Experiment gives TlI (Cmcm) a band gap of 2.8 eV. With hybrid DFT (HSE06), we obtain for TlI (space group Cmcm) a theoretical band gap of 2.62 eV.